DFT results

With r2SCAN+U, we obtain for Mg₂Mn₃Fe₇O₁₆ (magnesium manganese iron oxide) [Pm, #6] a ΔHf of -1.95 eV atom⁻¹.

Calculations on RhSc₃FeAg₃O₉ [Pmm2, #25] with r2SCAN+U yield a ΔHf of -2.20 eV atom⁻¹.